First-principles data

r2SCAN+rVV10 gives a sheet of ZrPtS2Se2 (Pm) (1 layer) a calculated direct band gap of 1.264 eV.
AM05 gives wurtzite MgO (P6_3mc) a calculated direct band gap of 3.453 eV. Experiment gives MgO (Fm-3m) a band gap of 7.83 eV.